RPBE//r²SCAN+rVV10 gives the ligand transfer F* + SiCl4 → Cl* + SiFCl3, which hands Cl to a top Al atom (originally bonded to 5 F) on alpha-AlF$_{3}$ (01$\bar{1}$2), 5-fold coordinated site (cell area 1.92 nm²) (remark: not checked against measurements) an energy of the lowest-energy bound state located relative to the separated reactants of -0.12 eV. RPBE//r²SCAN+rVV10 gives the ligand transfer F* + HCOOH → HCOO* + HF, which hands HCOO to a top Al atom (originally bonded to 2 O and 2 F) on amorphous Al2O3 with 7.2 F per nm² (1.11 nm² cell) (remark: not checked against measurements; one patch of a glass that a learned potential made; the surface is metastable, as it has a lower form) an energy of the lowest-energy bound state located relative to the separated reactants of -0.77 eV.